According to HSE, ZnCd2C3N6 [C2/m] has a calculated energy gap of 3.5 eV.